{"compound": "CaSnO₃", "system": "(110)-oriented film, ca. 12 Å thick, in the ordered crystal's own setting, outermost Ca sites occupied by Sr", "method": "DFT-r2SCAN", "remark": "doubtful: the cells may differ in a second way, such as a distortion that only some of them made, so their differences needn't come from the stated change", "ionization energy [eV]": 5.28}
{"compound": "Bi2Sb2S3Te3", "space_group": "P2/m", "system": "sheet, 1 layer", "method": "vdW-DF-cx", "ionization energy [eV]": 5.15}
{"compound": "PdIn", "space_group": "P2₁3", "system": "(001) surface plane, d_slab = 7.8 Å", "method": "DFT-PBEsol", "remark": "doubtful", "density of states within about 0.2 eV of the Fermi level [states/eV per atom]": 0.316}
{"compound": "GaAlSe3", "system": "sheet", "method": "DFT-r2SCAN", "ionization energy [eV]": 6.43}
{"compound": "BaN₃Cl", "space_group": "P2₁/m", "system": "P substitutional on N (PN) (3-fold site), 1/18 substitution", "method": "DFT (LDA)", "remark": "doubtful: it includes the strain energy of another functional's geometry", "substitution energy [eV]": 1.45}
{"compound": "AgAuSn", "space_group": "F4̄3m", "system": "(110) surface plane, d_slab = 9.0 Å", "method": "DFT-r2SCAN", "mean distance to the nearest neighbour [Å]": 2.739, "distance between the film's outermost nuclei [Å]": 7.174, "shortest distance between two atoms [Å]": 2.694}
{"compound": "Sc₂CrSbO₈", "space_group": "Cmmm", "system": "neutral Sb antisite on the Sc site (SbSc), 24 atoms/cell", "method": "DSH", "remark": "doubtful", "calculated widest gap near the Fermi level [eV]": 2.632}
{"compound": "NbVC", "space_group": "C2/m", "system": "(010) surface plane, d_slab = 4.5 Å", "method": "r2SCAN+D3(BJ)-ATM", "work function [eV]": 3.52}
{"compound": "TiTaNb2N4", "space_group": "P4mm", "system": "(110) surface, 4.3 Å film", "method": "DFT-PBEsol", "surface energy [J/m2]": 1.41}
{"compound": "KNbO3", "space_group": "Amm2", "method": "DD-RSH-CAM", "calculated widest gap near the Fermi level [eV]": 4.421, "calculated gap between filled and empty levels [eV]": 4.421}
{"compound": "In2S3", "space_group": "Cm", "method": "HSE06+D3", "calculated band gap [eV]": 2.08, "measured": "In2S3 (β, I41/amd): band gap 2.0 eV"}
{"compound": "Sn₂InSbSe₅", "space_group": "Cmc2₁", "method": "r2SCAN+rVV10", "energy of formation [eV/atom]": -0.45}
{"compound": "HfGe₂SiO₈", "space_group": "C2/m", "system": "neutral Si antisite on the Ge site (SiGe), 24 atoms/cell", "method": "DFT-HSE06", "mean outward shift of the defect site's first shell of neighbours [Å]": -0.065, "largest shift of a host atom [Å]": 0.087}
{"compound": "SrAl₂Te₄", "space_group": "Cccm", "system": "neutral Al antisite on the Te site (AlTe) (site 2 of 2), 28 atoms/cell", "method": "optB88-vdW", "net spin moment of the cell [μB]": 1, "largest spin moment on one atom [μB]": 0.116}
{"compound": "ordered Mg₀.₅Hg₀.₅Te", "space_group": "P4̄m2", "system": "neutral H interstitial (Hᵢ), 32-atom cell, μ_i = μ_i(pure element)", "method": "PET-OMat-S (machine-learned potential)", "defect formation energy [eV]": 0.94}
{"compound": "Cr₄TiSe₈", "space_group": "P3̄m1", "system": "Te substitutional on Se (TeSe) (4-fold site), 1/16 substitution", "method": "DFT-r2SCAN", "substitution energy [eV]": 0.68}
{"compound": "PbCdOCl₂", "space_group": "P2₁/c", "system": "(010) surface plane, d_slab = 12.0 Å", "method": "DFT-PBEsol", "calculated smallest direct gap [eV]": 3.342}
{"compound": "Al₅NP₃As", "space_group": "Imm2", "method": "DFT-r2SCAN", "calculated smallest direct gap [eV]": 1.534}
{"compound": "Ca₉In₄", "space_group": "I4/m", "system": "(101) surface plane, d_slab = 9.8 Å", "method": "DFT-HSE06", "work function [eV]": 2.57}
{"compound": "In₅AlAs₃Sb₃", "space_group": "Amm2", "system": "neutral In-site vacancy (VIn) (5-fold site), 24 atoms/cell", "method": "mBEEF", "density of states within about 0.4 eV of the Fermi level [states/eV per atom]": 0.361}
{"compound": "Ru₂Pt₂CuAgAl₁₂", "space_group": "I4mm", "method": "DFT-PBEsol", "density of states within about 0.4 eV of the Fermi level [states/eV per atom]": 0.359}
{"compound": "TaWS₄", "space_group": "R3m", "system": "P substitutional on S (PS) (site 4 of 4), 1/16 substitution", "method": "DFT (LDA)", "density of states within about 0.4 eV of the Fermi level [states/eV per atom]": 0.344}
{"compound": "Y6CoBiSb", "space_group": "P-6", "method": "DFT-r2SCAN", "density of states within about 0.4 eV of the Fermi level [states/eV per atom]": 1.083, "energy of mixing from Y6CoBi2 and Y6CoSb2 in the P-62m structure [meV/atom]": -0.358}
{"compound": "Zr₂CrTi₂Mn", "space_group": "Cmcm", "method": "HISS", "remark": "doubtful: it relaxed to a cell whose proportions differ from the given one's by over 8%", "density of states within about 0.4 eV of the Fermi level [states/eV per atom]": 0.613}